Computed values

formula, symmetry, system, method, computed energy gap [eV]
CaHfO3, Pm-3m, at the lattice parameters of CaTiO3, DFT (r2SCAN), 4.3